Calculated properties

| Crystal | Case | Method | Remark | Band position (harmonic approximation) [cm-1] |
|---|---|---|---|---|
| Si(100)-(2×1) with the dangling bond of each dimer atom saturated by H | band of the antisymmetric Si-O stretch of O bonded to C and Si (mixed with the skeletal bend at Si bonded to C, two O and Si; one mode per cell) at the reacting site after the step Si-H* + Si(nPr)(OMe)3 → Si-Si(nPr)(OMe)2* + MeOH, 1.2 nm² cell | rev-vdW-DF2 | the product may have lower forms | 783 |
| α-cristobalite SiO2(101) slab bearing 4.9 single silanols (≡Si-OH) per square nanometer of surface | gain peak (mostly the symmetric C-H stretch of CH3 bonded to O) in the infrared difference spectrum (after less before, reacting groups only, field normal to the surface, 20 cm-1 line width) of the step O-H* + Si(nPr)(OMe)3 → O-Si(nPr)(OMe)2* + MeOH, 1.6 nm² cell | r2SCAN+rVV10 | such values missed their lab check in r2SCAN+rVV10; the product may have lower forms | 3005 |